Computed values

r2SCAN+rVV10 predicts that ScSe5 in Cmcm has a K_0 of 29 GPa.

r2SCAN+rVV10 predicts that CsZnP in Cmce has a K_0 of 34 GPa.

r2SCAN meta-GGA predicts that ordered Mg0.5Zn0.5Sc3Ti4N8 in Pmm2, no. 25 has a K_0 of 246 GPa.

r2SCAN meta-GGA gives ordered Ta0.75Nb0.25C in Cmmm, no. 65 a K_0 of 333 GPa.

r2SCAN meta-GGA gives Ba2BeTe3 in Pnma, no. 62 a K_0 of 32 GPa.

GGA-PBEsol predicts that InO6Sb2 in P42/mnm, no. 136 has a K_0 of 174 GPa.

r2SCAN+rVV10 predicts that SrPb4Se5 in I4/mmm has a K_0 of 53 GPa.

r2SCAN meta-GGA predicts that LiPd2RhRu4 in P-3m1, no. 164 has a K_0 of 201 GPa.

r2SCAN+rVV10 gives Ru3Sn4Sb3 in Im-3m a K_0 of 132 GPa.

r2SCAN meta-GGA predicts that B6LiSi7 in Cmce, no. 64 has a K_0 of 112 GPa.

r2SCAN meta-GGA predicts that AlAs2NaSi3 in R3m, no. 160 has a K_0 of 52 GPa.

r2SCAN+rVV10 predicts that As4CdGa2Sn in I-42m, no. 121 has a K_0 of 65 GPa.